DFT results

- yttrium rhodium carbide YRh₃C (Pm-3m), (110) slab, terminated by half a layer of Rh over YRhC: r²SCAN work function 3.8 eV
- MoNiP (P-62m), (11-21) surface, ending in 2 P over 2 Mo: r²SCAN work function 4.5 eV
- CrB-type SrSi, (110) slab, terminated by Sr over Si: r²SCAN work function 2.3 eV
- Ca₂Ta₂O₆F (Fd-3m), (110) slab, terminated by half a layer of O over half a layer of CaTa, half a layer of O and CaTaO₂F: r²SCAN work function 2.6 eV
- Ho-Cu-Al compound HoCuAl (P-62m), (0001) slab, terminated by Cu₂Al₃ over Ho₃Cu: r²SCAN work function 4.4 eV
- Y-Tl compound Y₅Tl₃ (P6₃/mcm), (0001) slab, terminated by Y₃Tl₃ over 2 Y: r²SCAN work function 3.7 eV
- Si₇C (P-43m), (110) slab, terminated by half a layer of Si over Si: r²SCAN work function 4.8 eV
- Ca-Co-Ga compound CaCo₂Ga₃ (Cmcm), (110) slab, terminated by Ga over Ca: r²SCAN work function 3.8 eV
- kesterite Cu₂BeSnSe₄, (110) slab, terminated by Se over CuSn: r²SCAN work function 5.2 eV
- Sc-Cu-Ag compound Sc₄Cu₃Ag (P4/mmm), (100) slab, terminated by Ag (out of Cu₃Ag) over 4 Sc: r²SCAN work function 3.7 eV
- B2 YIn (Pm-3m), (111) surface, ending in In over Y: r²SCAN work function 4.3 eV
- La2YRhAl3Si2 (Amm2), (031) surface, ending in Al over LaY: r²SCAN work function 2.5 eV